We ran r2SCAN on MgPt5Au2 (I4/mmm, no. 139) and found that its permittivity at 633 nm (ε1) is -14 and its permittivity at 633 nm (ε2) is 26.
When Ba2Si (dibarium silicide) (Pnma, no. 62) is calculated with r2SCAN, the elastic constant (C11) is 33.7 GPa, the elastic constant (C12) is 15.1 GPa, the elastic constant (C13) is 18.6 GPa, the elastic constant (C22) is 41.5 GPa, the elastic constant (C23) is 16.4 GPa and the elastic constant (C33) is 43.9 GPa.